Computed values

DFT-r2SCAN predicts that CaEu₂La₃Zn₃In₃ in Imm2 has a density of states within about 0.4 eV of the Fermi level of 1.275 states/eV per atom, a spin polarisation near the Fermi level of 59.34 %, a largest spin moment on one atom of 6.969 μB and an energy of mixing from CaLaZnIn and EuLaZnIn in the F-43m structure of 1.775 meV/atom.
DFT-r2SCAN gives CaZn₂Ga₂ in Fmmm a density of states within about 0.4 eV of the Fermi level of 0.327 states/eV per atom and a highest zone-centre vibration of the computed cell of 238.0 cm⁻¹.
DFT-HSE06 gives TaIrRhZn in Imm2 a density of states within about 0.4 eV of the Fermi level of 0.233 states/eV per atom.
r2SCAN+SOC gives Zr₂TaRu₆Al₃ in Cmmm (keeping the Zr₂TaRu₆In₃ lattice) a density of states within about 0.4 eV of the Fermi level of 0.480 states/eV per atom.
WC predicts that TiNbPd₄ in Cmmm has a density of states within about 0.4 eV of the Fermi level of 0.562 states/eV per atom.
HSEsol gives V₃Pd₆Zn₂Cd in Cmmm a density of states within about 0.4 eV of the Fermi level of 0.438 states/eV per atom and an energy of mixing from VPd2Zn and VPd2Cd in the P4/mmm structure of 13.59 meV/atom.
TM gives Ti₈PbGe₃ in Imm2 (P = 2.5 GPa) a density of states within about 0.4 eV of the Fermi level of 0.798 states/eV per atom.
DFT-HSE06 predicts that LiIrNiGa in Imm2 has a density of states within about 0.4 eV of the Fermi level of 0.258 states/eV per atom.
HSEsol gives AuIn in P4/nmm a density of states within about 0.4 eV of the Fermi level of 0.255 states/eV per atom.
DFT-PBEsol gives Ti₃VCr₂N₆ in C2/m (remark: doubtful) a density of states within about 0.4 eV of the Fermi level of 0.612 states/eV per atom, a spin polarisation near the Fermi level of 3.36 %, a shear modulus (Hill average) of 164.5 GPa, a Young's modulus (Hill average) of 415.8 GPa, a highest zone-centre vibration of the computed cell of 621.2 cm⁻¹ and a largest spin moment on one atom of 1.627 μB.
DFT-PBEsol predicts that La2Mn4AlGa3C2 in I4mm has a density of states within about 0.4 eV of the Fermi level of 0.602 states/eV per atom, a spin polarisation near the Fermi level of -22.42 %, a shear modulus (Hill average) of 104.1 GPa, a Young's modulus (Hill average) of 252.0 GPa, a highest zone-centre vibration of the computed cell of 633.5 cm⁻¹ and a largest spin moment on one atom of 0.842 μB.
rVV10 gives GaPV2O8 in C2/m a density of states within about 0.4 eV of the Fermi level of 0.380 states/eV per atom, a spin polarisation near the Fermi level of 91.64 % and a largest spin moment on one atom of 0.876 μB.
vdW-DF3-opt2 predicts that Mg₄Cu₄As₃P in I4mm has a density of states within about 0.4 eV of the Fermi level of 0.078 states/eV per atom.
DFT-r2SCAN predicts that YScTe in P4/nmm has a density of states within about 0.4 eV of the Fermi level of 0.797 states/eV per atom.
r2SCAN+SOC predicts that TaW₂Ti in Imm2 has a density of states within about 0.4 eV of the Fermi level of 0.872 states/eV per atom.
DFT-r2SCAN predicts that WRuPtNi in Pmmm has a density of states within about 0.4 eV of the Fermi level of 0.809 states/eV per atom, a highest zone-centre vibration of the computed cell of 231.7 cm⁻¹ and an energy of mixing from WRu2Ni and WPt2Ni in the P4/mmm structure of -70.70 meV/atom.
DFT-HSE06 predicts that Nb₃CoIr₂Al₆ in Cmmm has a density of states within about 0.4 eV of the Fermi level of 0.245 states/eV per atom.
vdW-DF2 predicts that NbVSe₅ in Pnma has a density of states within about 0.4 eV of the Fermi level of 0.451 states/eV per atom.
v2-sregTM gives Ca₁₀MgCd in I4/mmm a density of states within about 0.4 eV of the Fermi level of 1.008 states/eV per atom.
DFT-HSE06 gives NbV5Ir2 in P-4m2 a density of states within about 0.4 eV of the Fermi level of 0.445 states/eV per atom, a shear modulus (Hill average) of 139.9 GPa, a Young's modulus (Hill average) of 356.8 GPa, a highest zone-centre vibration of the computed cell of 376.3 cm⁻¹, an energy of mixing from Nb3Ir and V3Ir in the Pm-3n structure of 42.01 meV/atom and a Poisson's ratio (Hill average) of 0.275.
MS-B86bl predicts that Pd₃PtSi₈ in Pm3̄m has a density of states within about 0.4 eV of the Fermi level of 0.304 states/eV per atom.
DFT (LDA) predicts that HgScAu2Si2 in Amm2 has a density of states within about 0.4 eV of the Fermi level of 0.297 states/eV per atom.
vdW-DF-C09 gives La₃YAl₈ in P3m1 a density of states within about 0.4 eV of the Fermi level of 0.614 states/eV per atom.
optB86b-vdW predicts that MgRhN in P4/mmm has a density of states within about 0.4 eV of the Fermi level of 0.572 states/eV per atom.
GFN1-xTB (tight binding) predicts that SnGe₃C₈ in P3m1 has a density of states within about 0.4 eV of the Fermi level of 0.070 states/eV per atom, an elastic constant C11 of 174.6 GPa, an elastic constant C12 of 284.4 GPa, an elastic constant C13 of 109.8 GPa, an elastic constant C33 of 466.2 GPa and an elastic constant C44 of 94.19 GPa.
DFT (LDA) gives NbWO₄ in P4̄2₁m a density of states within about 0.4 eV of the Fermi level of 0.387 states/eV per atom.
DFT-PBEsol gives BaInAu₂Zn₂ in C2/m a density of states within about 0.4 eV of the Fermi level of 0.438 states/eV per atom and a highest zone-centre vibration of the computed cell of 180.5 cm⁻¹.
WC gives Y₃AlO in Pm3̄m a density of states within about 0.4 eV of the Fermi level of 0.598 states/eV per atom.
HISS gives Ba₄AlGaTe₈ in Pm a density of states within about 0.4 eV of the Fermi level of 0.057 states/eV per atom.
DFT-PBEsol gives Ta2Mo in P4/mmm a density of states within about 0.4 eV of the Fermi level of 0.928 states/eV per atom.
rVV10 predicts that 4Hb-tantalum disulfide (biaxially strained by -1.5% in the (112̄0) plane) has a density of states within about 0.4 eV of the Fermi level of 0.538 states/eV per atom, an energy relative to the unstrained cell of 3.424 meV/atom and a mean in-plane stress, positive in tension of -1.906 GPa.
DFT-PBEsol gives Ti₃CoIr₂Al₆ in Cmmm a density of states within about 0.4 eV of the Fermi level of 0.665 states/eV per atom.